Calculated properties

compound; space group; case; method; remark; result
Ti2PbSrO6; Pmm2, orthorhombic; -; N12; doubtful; electron band mass 0.75 mₑ
HgCs4P2; R-3m, rhombohedral; -; r2SCAN meta-GGA; -; "crystal density 4.150 g cm⁻³; nearest-neighbor distance averaged over all atoms 3.096 Å; lattice parameter a 6.224 Å; unit cell dimension c 28.42 Å; average distance from the Cs site to the atoms in its nearest-neighbour shell 3.982 Å"
CuNiIn3; P3m1; -; PET-OMat-S (machine-learned potential); -; formation energy per atom -0.07 eV/atom
FeMo2Mn; F-43m; -; HSE06 hybrid DFT; -; calculated energy band gap 0.00 eV
Ag2SiSe3; C2/c, monoclinic; -; DFT (PBEsol); without LO-TO splitting; highest phonon wavenumber at q = 0 (without LO–TO splitting) 413 cm-1
infinite-layer SrCuO2; P4/mmm; -; AM05; -; "DOS within ~0.2 eV of E_F 0.183 states/eV per atom; Fermi velocity averaged over the Fermi surface 6.600 10⁵ m/s; unscreened plasma energy averaged over polarisation directions 4.059 eV; unscreened plasma energy in the basal plane 4.964 eV; direction-averaged ρλ 20.43 10⁻¹⁶ Ω m²; (ρλ)_ab 13.66 10⁻¹⁶ Ω m²"
LaLuNb2O8; Cm; -1% biaxial strain in the (001) plane; HSE06 hybrid DFT; -; calculated energy band gap 4.43 eV
Al6GaBN8; F-43m, cubic; at 1.5 gigapascals; PBE0; -; calculated minimum direct energy gap 5.215 eV
GaRu2Y2; Immm, orthorhombic; -; DFT (PBEsol); without LO-TO splitting; highest phonon wavenumber at q = 0 (without LO–TO splitting) 224 cm-1
Cd5Mg2STe6; R3m, rhombohedral; +2.4% (0001) biaxial strain; r2SCAN meta-GGA; -; calculated energy band gap 0.96 eV
CrSnInF6; P3, trigonal; -; r²SCAN+rVV10; doubtful; "hole eff. mass (directional harmonic avg.) 3.461 mₑ; Hill shear modulus 13.48 GPa; polycrystalline Young's modulus (Hill) 34.18 GPa; elastic constant C11 63.14 GPa; elastic constant C12 38.19 GPa; elastic constant C13 12.99 GPa"
Zn2CuHf; F-43m, cubic; -; r2SCAN meta-GGA; -; "crystal density 10.38 g cm⁻³; nearest-neighbor distance averaged over all atoms 2.685 Å; lattice parameter a 6.201 Å; ⟨d⟩ from the Cu site to its 8 NNs 2.685 Å"
SnGeSeTe; P4mm, tetragonal; at 4.5 gigapascals; HSE06 hybrid DFT; -; V/N 25.7 Å3/atom
ordered Rb0.5K0.5F; R-3m, rhombohedral; -; PBEsol+D3(BJ); -; formation energy per atom -2.98 eV/atom
Pt4Mn; I4/m, tetragonal; -; HSE06 hybrid DFT; not the ground state; minimum optical phonon frequency ω_min at the Γ point (imaginary modes negative) 105.9 cm-1
AgCuTi4Zr6; I4/mmm, tetragonal; -; r2SCAN meta-GGA; without LO-TO splitting; highest phonon wavenumber at q = 0 (without LO–TO splitting) 227 cm-1
Al2RuZr; F-43m, cubic; -; r2SCAN meta-GGA; doubtful; electron band mass 0.31 mₑ
Ga3InPSb2As; Pmm2, orthorhombic; -; r2SCAN meta-GGA; -; V/N 26.5 Å3/atom
CuW2; P-3m1, trigonal; -; HSE06 hybrid DFT; -; formation energy per atom 0.40 eV/atom
CdSr2O3; I4/mmm, tetragonal; at 4 gigapascals; AM05; -; V/N 15.1 Å3/atom
Al6PSb5; P3m1, trigonal; -; sX-LDA; -; calculated minimum direct energy gap 0.368 eV
SnGa4As2Se; I-42m, tetragonal; -; M08-HX; -; calculated minimum direct energy gap 3.277 eV
InAsO4; I41/a; -; G0W0+BSE; -; n_BSE(589 nm) 2.015
Zn2SiO4; I-42m, tetragonal; -; DFT (PBEsol); -; K_0 108 GPa